When the silver rubidium tin oxide AgRbSn2O3 in R-3m is calculated with MACE-MPA-0 (machine-learned potential), the E_f is -1.1 eV atom⁻¹.
When MoZrN2 in P-6m2 is calculated with MACE-MPA-0 (machine-learned potential) (remark: doubtful: it relaxed to a cell whose proportions differ from the given one's by over 8%), the compression modulus is 222 GPa.
When the strontium vanadium selenide Sr3V2Se7 in I4/mmm (at 1.5 GPa) is calculated with PBEsol, the atomic volume is 24 Å³/atom.
When SiSSe in P21/c (+2% uniaxial strain along [001]) is calculated with rMS-RPBEl, the conduction-band effective mass is 0.77 mₑ.
When the lead cadmium tin sulfide PbCdSnS3 in Imm2 is calculated with r2SCAN, the atomic volume is 24 Å³/atom.
When the titanium iridium nickel germanide TiIrNi2Ge2 in P4mm is calculated with PBEsol, the atomic volume is 13 Å³/atom.
We ran PBEsol on intermetallic NbMoCu2Al4 in C2 and found that its atomic volume is 14 Å³/atom.
When the hafnium carbide HfC12 in Fm-3m is calculated with PET-OMAD-S (machine-learned potential) (remark: without LO-TO splitting), the ω_max(Γ) is 1001 cm-1.